We ran PBEsol+D3 on PbMgF<sub>6</sub> [R-3] and found that its E<sub>f</sub> is -2.6 eV per atom.